Calculated properties

Mo2S2SeTe [Cm], sheet, 2 layers by HSE06+D3 => nearest-neighbor distance averaged over all atoms 2.452 angstrom, thickness between the outermost atoms 10.32 angstrom, average interlayer spacing 6.734 angstrom
Ti8C2N3 [C2/m], (110) surface plane, d_slab = 15.3 Å by r2SCAN meta-GGA => nearest-neighbor distance averaged over all atoms 2.056 angstrom, distance between the top and bottom atomic planes of the slab 13.82 angstrom, minimum nearest-neighbour distance 1.977 angstrom
Sc4Ga2O, (100) film, about 8 Å thick (on the ordered crystal's own axes), with Al for the outermost Sc by GGA-PBEsol => nearest-neighbor distance averaged over all atoms 2.322 angstrom, thickness between the outermost atoms 6.351 angstrom, substituent–host NN distance in the slab 1.985 angstrom
intermetallic MnPt2Cu6 [C2/m], (100) surface plane, d_slab = 21.0 Å by GGA-PBEsol (remark: not the ground state) => nearest-neighbor distance averaged over all atoms 2.526 angstrom, distance between the top and bottom atomic planes of the slab 20.22 angstrom, minimum nearest-neighbour distance 2.493 angstrom
intermetallic ScPt2In, (110)-oriented slab, thickness ~7 Å, Cd replacing the outermost In atoms by GGA-PBEsol => nearest-neighbor distance averaged over all atoms 2.737 angstrom, thickness between the outermost atoms 5.287 angstrom, substituent–host NN distance in the slab 2.867 angstrom
intermetallic RuIr8 [I4/mmm], (110) surface plane, d_slab = 22.9 Å by r2SCAN meta-GGA => nearest-neighbor distance averaged over all atoms 2.670 angstrom, distance between the top and bottom atomic planes of the slab 20.91 angstrom, minimum nearest-neighbour distance 2.619 angstrom
Li2PbO3 [C2/c], (010) surface, 13.9 Å film by HSE06 hybrid DFT => nearest-neighbor distance averaged over all atoms 2.026 angstrom, distance between the top and bottom atomic planes of the slab 12.38 angstrom, minimum nearest-neighbour distance 1.864 angstrom
intermetallic Co3Ga, (100)-oriented slab, thickness ~7 Å, In replacing the outermost Ga atoms by GGA-PBEsol => nearest-neighbor distance averaged over all atoms 2.406 angstrom, thickness between the outermost atoms 6.389 angstrom, substituent–host NN distance in the slab 2.669 angstrom
YPSe4 [P-1], two-dimensional crystal, number of layers: 1 by r²SCAN+D3(BJ) => nearest-neighbor distance averaged over all atoms 2.304 angstrom, thickness between the outermost atoms 5.514 angstrom, unit cell dimension a 6.631 angstrom, cell parameter along the b axis 6.859 angstrom
Y3CoTe [P21/m], (110) surface, 10.4 Å film by GGA-PBEsol => nearest-neighbor distance averaged over all atoms 2.719 angstrom, distance between the top and bottom atomic planes of the slab 9.664 angstrom, minimum nearest-neighbour distance 2.344 angstrom
LuYO4 [Cm], (010) surface, 5.4 Å film by HSE06 hybrid DFT => nearest-neighbor distance averaged over all atoms 1.918 angstrom, distance between the top and bottom atomic planes of the slab 3.690 angstrom, minimum nearest-neighbour distance 1.436 angstrom
intermetallic Sc5CoAg4 [P4/mmm], (110) surface plane, d_slab = 9.2 Å by r2SCAN meta-GGA => nearest-neighbor distance averaged over all atoms 2.780 angstrom, distance between the top and bottom atomic planes of the slab 7.439 angstrom, minimum nearest-neighbour distance 2.545 angstrom
intermetallic MgPd8 [I4/mmm], (110) surface plane, d_slab = 11.7 Å by r2SCAN meta-GGA => nearest-neighbor distance averaged over all atoms 2.737 angstrom, distance between the top and bottom atomic planes of the slab 9.727 angstrom, minimum nearest-neighbour distance 2.723 angstrom
intermetallic Pt2AgGa2 [P4/mbm], (101) surface plane, d_slab = 10.5 Å by r2SCAN meta-GGA => nearest-neighbor distance averaged over all atoms 2.553 angstrom, distance between the top and bottom atomic planes of the slab 9.809 angstrom, minimum nearest-neighbour distance 2.420 angstrom
intermetallic Au3Ag5 [I-4m2], (100) surface plane, d_slab = 10.2 Å by r2SCAN meta-GGA => nearest-neighbor distance averaged over all atoms 2.862 angstrom, distance between the top and bottom atomic planes of the slab 8.242 angstrom, minimum nearest-neighbour distance 2.829 angstrom
PtV2Se6 (platinum vanadium selenide) [C2/m], two-dimensional crystal, 2-layer-thick film by r²SCAN+D3(BJ) => nearest-neighbor distance averaged over all atoms 2.474 angstrom, thickness between the outermost atoms 9.147 angstrom, average interlayer spacing 5.859 angstrom
Y2ZrP3 (yttrium zirconium phosphide) [I4/mmm], (100) surface plane, d_slab = 3.9 Å by r2SCAN meta-GGA => nearest-neighbor distance averaged over all atoms 2.603 angstrom, distance between the top and bottom atomic planes of the slab 2.778 angstrom, minimum nearest-neighbour distance 2.503 angstrom
PtAl4Ge (platinum aluminum germanide) [P4/mmm], (101) surface plane, d_slab = 10.3 Å by r2SCAN meta-GGA => nearest-neighbor distance averaged over all atoms 2.504 angstrom, distance between the top and bottom atomic planes of the slab 8.302 angstrom, minimum nearest-neighbour distance 2.420 angstrom
CdZn3Te4 [Cm], (010) surface, 6.5 Å film by HSE06 hybrid DFT => nearest-neighbor distance averaged over all atoms 2.636 angstrom, distance between the top and bottom atomic planes of the slab 4.919 angstrom, minimum nearest-neighbour distance 2.589 angstrom
Sc4AsTe3 [I4/mmm], (100) surface, 11.4 Å film by r2SCAN meta-GGA => nearest-neighbor distance averaged over all atoms 2.777 angstrom, distance between the top and bottom atomic planes of the slab 9.411 angstrom, minimum nearest-neighbour distance 2.618 angstrom
intermetallic V5Cr4Zn [P4/mmm], (101) surface plane, d_slab = 11.4 Å by r2SCAN meta-GGA => nearest-neighbor distance averaged over all atoms 2.410 angstrom, distance between the top and bottom atomic planes of the slab 10.36 angstrom, minimum nearest-neighbour distance 2.248 angstrom
intermetallic TaAu5 [P4/mmm], (110) surface plane, d_slab = 6.2 Å by r2SCAN meta-GGA => nearest-neighbor distance averaged over all atoms 2.826 angstrom, distance between the top and bottom atomic planes of the slab 4.230 angstrom, minimum nearest-neighbour distance 2.739 angstrom
intermetallic CaIr2RhAl4 [R-3m], (10-10) surface plane, d_slab = 6.1 Å by r2SCAN meta-GGA => nearest-neighbor distance averaged over all atoms 2.519 angstrom, distance between the top and bottom atomic planes of the slab 8.565 angstrom, minimum nearest-neighbour distance 2.407 angstrom
intermetallic VCo5 [Cmmm], (100) surface plane, d_slab = 8.7 Å by GGA-PBEsol (remark: doubtful) => nearest-neighbor distance averaged over all atoms 2.403 angstrom, distance between the top and bottom atomic planes of the slab 6.921 angstrom, minimum nearest-neighbour distance 2.369 angstrom
intermetallic SrIrZnSn [R3m], (11-20) surface plane, d_slab = 6.6 Å by r2SCAN meta-GGA => nearest-neighbor distance averaged over all atoms 2.695 angstrom, distance between the top and bottom atomic planes of the slab 4.835 angstrom, minimum nearest-neighbour distance 2.490 angstrom
ScZrSi (scandium zirconium silicide) [P4/nmm], (100) surface plane, d_slab = 4.0 Å by r2SCAN meta-GGA => nearest-neighbor distance averaged over all atoms 2.665 angstrom, distance between the top and bottom atomic planes of the slab 2.130 angstrom, minimum nearest-neighbour distance 2.635 angstrom
body-centered tetragonal Ga, (100) surface plane, d_slab = 11.2 Å by r2SCAN meta-GGA => nearest-neighbor distance averaged over all atoms 2.804 angstrom, distance between the top and bottom atomic planes of the slab 9.682 angstrom, minimum nearest-neighbour distance 2.798 angstrom
BeZnS2 [Pna21], (100) surface, 12.4 Å film by HSE06 hybrid DFT => nearest-neighbor distance averaged over all atoms 2.122 angstrom, distance between the top and bottom atomic planes of the slab 10.81 angstrom, minimum nearest-neighbour distance 1.964 angstrom
Li3SbO4 [P2/c], (110) surface plane, d_slab = 7.6 Å by HSE06 hybrid DFT => nearest-neighbor distance averaged over all atoms 1.880 angstrom, distance between the top and bottom atomic planes of the slab 6.597 angstrom, minimum nearest-neighbour distance 1.758 angstrom
Cd2Zn3S3Se2 [R3m], (11-20) surface plane, d_slab = 4.0 Å by HSE06 hybrid DFT => nearest-neighbor distance averaged over all atoms 2.350 angstrom, distance between the top and bottom atomic planes of the slab 2.807 angstrom, minimum nearest-neighbour distance 2.256 angstrom
BaSrF2 [R-3m], (11-20) surface, 11.0 Å film by r2SCAN meta-GGA => nearest-neighbor distance averaged over all atoms 2.459 angstrom, distance between the top and bottom atomic planes of the slab 8.902 angstrom, minimum nearest-neighbour distance 2.358 angstrom
V2MnRu3 [P4/mmm], (110) surface, 8.5 Å film by GGA-PBEsol (remark: not the ground state) => nearest-neighbor distance averaged over all atoms 2.473 angstrom, distance between the top and bottom atomic planes of the slab 6.586 angstrom, minimum nearest-neighbour distance 2.355 angstrom